With ωB97X-D3(BJ), we obtain for the gas-phase Ta(CH3)2Cl3 + Al(CH3)3 ligand-exchange product complex before dissociation into Ta(CH3)3Cl2 and Al(CH3)2Cl (singlet) an aluminum–chlorine distance for the bond that the reaction forms of 2.26 Å and an Al–Cl Mayer BO (bond made in the reaction) of 0.68.
Calculations on a surface Ta atom (bonded to 14 Ta, and to N of the adsorbate; 2.2 Å below the adsorbate-free surface's top heavy atom) beside adsorbed atomic N on pristine Ta(110) (coverage 0.81 per nm²) with r2SCAN ΔSCF on r2SCAN+rVV10 geometries yield an EB(Ta 4f7/2) (EF = 0, calibrated to one experimental line) of 22.02 eV, a Ta 4f7/2 binding energy shift relative to the substrate peak of 0.46 eV, a Ta 4f7/2 XPS shift due to initial-state effects, measured from the substrate's own peak of 0.46 eV and a relaxation contribution to the Ta 4f7/2 chemical shift with respect to the substrate peak of 0.00 eV.
Calculations on O on the N site (ON) in sinoite (Si2N2O) (net spin 0 μB at charge -1 and 1 μB at charge -2, in a metastable form at charge -2) with DFT (r2SCAN) (remark: one charge is never the lowest (negative U); one charge would lose its carrier to a band; from an extrapolated curve; such values missed their lab check) yield a lattice relaxation energy in charge state -2, starting from the relaxed structure of charge state -1 of 1.19 eV and a Huang–Rhys factor in charge state -2, starting from the geometry of charge state -1 of 34.
Calculations on a Ga atom (bonded to 4 O; 3.94 Å from the defect) at an O vacancy (charge 0; the missing O was bonded to 2 Ga and 1 Zn; nearest metals Zn at 1.3 Å, Ga at 1.6 Å, Ga at 2.8 Å, Ga at 3.2 Å and Ga at 3.5 Å) in amorphous oxide of Ga and Zn in the atomic ratio 2:1 with DFT (r2SCAN) (remark: such values missed their lab check; a learned potential made the glass; includes a lasting rearrangement of the glass) yield a nuclear quadrupole coupling constant C_Q of ⁷¹Ga of -22.7 MHz and an electric field gradient asymmetry parameter of 0.45.
Calculations on migration of P atoms through the bulk molybdenum lattice with DFT-PBEsol (remark: the same calculation in r2SCAN missed its lab check) yield an energy penalty for substitutional occupancy by P relative to its most stable state there of 0.00 eV, an energy of the P_Mo–V_Mo pair relative to the most stable P state there of 2.69 eV and a P interstitial(cy) energy relative to the P ground-state configuration there of 4.05 eV.
Calculations on a loss peak (mostly the O-H stretch of hydrogen-bonded OH bonded to Si) in the infrared difference spectrum (after less before, reacting groups only, field normal to the surface, 20 cm-1 line width) of the step O-H* + SiMe3(NC4H8) → O-SiMe2(NC4H8)* + CH4 on amorphous SiO2 surface with 4.1 OH groups per nm² (1.5 nm² cell) with r2SCAN+rVV10 (remark: not checked against measurements; one small patch, and a learned potential made the glass; the product may have lower forms) yield an equivalent single-line IR intensity of the bleach (peak-height basis, per cell) of 30 km/mol.
Calculations on SiH3CH3* → CH3* + SiH3* on silicon-terminated tetragonal WSi2(112) with 12.9 preadsorbed O/nm² (1.24 nm² cell) with harmonic transition-state theory on optB88-vdW//rev-vdW-DF2 (remark: the same calculation in rev-vdW-DF2 missed its lab check on clean surfaces' barriers; the surface itself rearranges; the layer rearranges into a higher form than its reference, and a lower one may exist; may include a further rebuilding of the surface) yield a log10 of the forward rate coefficient in s⁻¹ at 200 °C of -25.1, a log10 of the forward rate coefficient in s⁻¹ at 300 °C of -18.6, a log10 of the forward rate coefficient in s⁻¹ at 400 °C of -14.1, a log10 of the reverse rate constant in s⁻¹ at 300 °C, per site at unit coverages of -18.5 and a log₁₀ of the reaction probability per gas-surface collision at 300 °C, without blocking by the layer of -28.8.
Calculations on Mn at an interstitial site (Mn_i) in CuAu-I AlGaAs2 (an ordered alloy) with r2SCAN with HSE06 band edges (remark: a lower state may be missing) yield a q_max (stable charge states) of 2 e and a lowest thermodynamically stable charge state of 0.00 e.